Ta11Nb (Cmmm), (010) surface, 13.9 Å film | rev-vdW-DF2 | vacuum work function: 5.08 eV
hexagonal GaMn3 (P63/mmc), (10-10)-oriented surface, 13.2 Å film | HSE12s (remark: not the ground state; doubtful) | vacuum work function: 4.53 eV
hexagonal CHf2Si (P63/mmc), (11-20)-oriented surface, 4.9 Å film | DFT (PBEsol) | vacuum work function: 3.35 eV
cubic AlMo (Fd-3m), (001)-oriented surface, 6.2 Å film | hybrid DFT (HSE06) | vacuum work function: 3.92 eV
V4Mo5 (I4/mmm), (110) surface, 12.9 Å film | r2SCAN+SOC | vacuum work function: 4.65 eV
Sr5CaZn4 (P4/mmm), (110) surface, 8.2 Å film | DFT-LDA | vacuum work function: 1.77 eV
orthorhombic GeNi (Pnma), (110)-oriented surface, 7.2 Å film | optB86b-vdW | vacuum work function: 4.62 eV
cubic TaTiW2 (F-43m), (110)-oriented surface, 11.2 Å film | HSE12s+SOC | vacuum work function: 4.78 eV
Cu2Y3Zn4, film with its surfaces parallel to the (001) planes, about 8 Å thick (on the ordered crystal's own axes), with La for the outermost Y | hybrid DFT (HSE06) | vacuum work function: 3.21 eV
SnTe5, film with its surfaces parallel to the (100) planes, about 11 Å thick | SOGGA | vacuum work function: 4.89 eV
cubic Ba2P (Fd-3m), (001)-oriented surface, 13.1 Å film | MS-PBEl | vacuum work function: 2.15 eV
SiS2, Ga substituting for Si in a sheet, 4.17% Ga | r2SCAN+rVV10 | vacuum work function: 6.66 eV